Computed values

Crystal; Symmetry; Method; Result
ScRh2Ga4; R-3m; MACE-MPA-0 (machine-learned potential); minimum optical phonon frequency ω_min at the Γ point (imaginary modes negative) 78.30 1/cm
Sn2ZrS4Se2; Cm; rev-vdW-DF2; average volume per atom 24 A^3/atom
Na2SiMoN4; I-4; PET-OMat-S (machine-learned potential); "VRH shear modulus G 49.49 GPa; Hill-averaged Young's modulus 123.4 GPa; elastic stiffness coefficient c11 149.5 GPa; elastic stiffness coefficient c12 30.49 GPa; elastic stiffness coefficient c13 62.44 GPa; elastic stiffness coefficient c33 120.7 GPa"
intermetallic Ta4AlW5; P4/mmm; HSE06; computed band gap 0.0 eV